DFT results

[r²SCAN + SOC] NbSe₂Br₂ (space group C2/m, No. 12), n-type carriers (remark: The undoped crystal's own electrons and holes change the coefficient by 10 μV/K or more up to 10¹⁸ per cm³ at 900 K, and the second set's often at heavier doping and lower temperature too. Those values hang on the gap, and on giving electrons and holes the same relaxation time. r2SCAN usually makes a gap too narrow. HSE06 gives these bands a gap of 1.73 eV): S (600 K, doping 1e+18 cm⁻³) = -739 uV/K, S (600 K, doping 1e+19 cm⁻³) = -541 uV/K, S (600 K, doping 1e+20 cm⁻³) = -342 uV/K, S (600 K, doping 1e+21 cm⁻³) = -142 uV/K
[HSE06 + SOC] AlSiCN (space group P3m1, No. 156), n-type carriers: S (600 K, doping 1e+18 cm⁻³) = -643 uV/K, S (600 K, doping 1e+19 cm⁻³) = -446 uV/K, S (600 K, doping 1e+20 cm⁻³) = -259 uV/K, S (600 K, doping 1e+21 cm⁻³) = -102 uV/K
[HSE06 + SOC] TaAg₃Te₄ (space group P4̄3m, No. 215), n-type carriers: S (600 K, doping 1e+18 cm⁻³) = -697 uV/K, S (600 K, doping 1e+19 cm⁻³) = -499 uV/K, S (600 K, doping 1e+20 cm⁻³) = -301 uV/K, S (600 K, doping 1e+21 cm⁻³) = -108 uV/K
[HSE06 + SOC] 2H-copper indium oxide (space group P6₃/mmc, No. 194), n-type carriers: S (600 K, doping 1e+18 cm⁻³) = -484 uV/K, S (600 K, doping 1e+19 cm⁻³) = -289 uV/K, S (600 K, doping 1e+20 cm⁻³) = -121 uV/K
[HSE06 + SOC] SiSe2 (space group I4/mcm), holes: S (600 K, doping 1e+18 cm⁻³) = 641 uV/K, S (600 K, doping 1e+19 cm⁻³) = 443 uV/K, S (600 K, doping 1e+20 cm⁻³) = 251 uV/K, S (600 K, doping 1e+21 cm⁻³) = 100 uV/K
[r²SCAN + SOC] post-aragonite strontium carbonate, n-type carriers: S (600 K, doping 1e+18 cm⁻³) = -849 uV/K, S (600 K, doping 1e+19 cm⁻³) = -650 uV/K, S (600 K, doping 1e+20 cm⁻³) = -452 uV/K, S (600 K, doping 1e+21 cm⁻³) = -254 uV/K
[HSE06 + SOC] Cu2CrS4 (space group I-42m), electrons: S (600 K, doping 1e+18 cm⁻³) = -745 uV/K, S (600 K, doping 1e+19 cm⁻³) = -547 uV/K, S (600 K, doping 1e+20 cm⁻³) = -354 uV/K, S (600 K, doping 1e+21 cm⁻³) = -186 uV/K
[r²SCAN + SOC] V₄Ca₆BaO₁₇ (space group R3̄m, No. 166), n-type carriers (remark: The electrons are so heavy that they may hop rather than move in bands, which the calculation assumes): S (600 K, doping 1e+18 cm⁻³) = -846 uV/K, S (600 K, doping 1e+19 cm⁻³) = -647 uV/K, S (600 K, doping 1e+20 cm⁻³) = -448 uV/K, S (600 K, doping 1e+21 cm⁻³) = -247 uV/K
[HSE06 + SOC] LaOBr (lanthanum oxide bromide) (space group P4/nmm, No. 129), n-type carriers: S (600 K, doping 1e+18 cm⁻³) = -522 uV/K, S (600 K, doping 1e+19 cm⁻³) = -326 uV/K, S (600 K, doping 1e+20 cm⁻³) = -147 uV/K
[HSE06 + SOC] SnBa₃P₃ (space group P2₁/c, No. 14), n-type carriers: S (600 K, doping 1e+18 cm⁻³) = -634 uV/K, S (600 K, doping 1e+19 cm⁻³) = -437 uV/K, S (600 K, doping 1e+20 cm⁻³) = -246 uV/K, S (600 K, doping 1e+21 cm⁻³) = -89 uV/K
[r²SCAN + SOC] WZn₃N₄ (space group I4̄2m, No. 121), n-type carriers: S (600 K, doping 1e+18 cm⁻³) = -654 uV/K, S (600 K, doping 1e+19 cm⁻³) = -456 uV/K, S (600 K, doping 1e+20 cm⁻³) = -264 uV/K, S (600 K, doping 1e+21 cm⁻³) = -96 uV/K
[r²SCAN + SOC] Al₂ZnSeS₃ (space group P1, No. 1), mobile holes (h⁺): S (600 K, doping 1e+18 cm⁻³) = 741 uV/K, S (600 K, doping 1e+19 cm⁻³) = 543 uV/K, S (600 K, doping 1e+20 cm⁻³) = 347 uV/K, S (600 K, doping 1e+21 cm⁻³) = 164 uV/K
[r²SCAN + SOC] Ba2Zn7F18 (space group P-1), electrons: S (600 K, doping 1e+18 cm⁻³) = -494 uV/K, S (600 K, doping 1e+19 cm⁻³) = -298 uV/K, S (600 K, doping 1e+20 cm⁻³) = -124 uV/K
[r²SCAN + SOC] In₂Ca₃As₄ (space group Pnnm, No. 58), mobile holes (h⁺) (remark: The undoped crystal's own electrons and holes change the coefficient by 10 μV/K or more up to 10¹⁸ per cm³ at 900 K, and the second set's often at heavier doping and lower temperature too. Those values hang on the gap, and on giving electrons and holes the same relaxation time. r2SCAN usually makes a gap too narrow. HSE06 gives these bands a gap of 0.82 eV): S (600 K, doping 1e+18 cm⁻³) = 459 uV/K, S (600 K, doping 1e+19 cm⁻³) = 271 uV/K, S (600 K, doping 1e+20 cm⁻³) = 126 uV/K, S (600 K, doping 1e+21 cm⁻³) = 60 uV/K
[r²SCAN + SOC] La3Ga5HfO14 (space group P321), holes: S (600 K, doping 1e+18 cm⁻³) = 799 uV/K, S (600 K, doping 1e+19 cm⁻³) = 601 uV/K, S (600 K, doping 1e+20 cm⁻³) = 402 uV/K, S (600 K, doping 1e+21 cm⁻³) = 203 uV/K
[HSE06 + SOC] AgScHfS4 (space group Imma), holes: S (600 K, doping 1e+18 cm⁻³) = 601 uV/K, S (600 K, doping 1e+19 cm⁻³) = 406 uV/K, S (600 K, doping 1e+20 cm⁻³) = 230 uV/K, S (600 K, doping 1e+21 cm⁻³) = 99 uV/K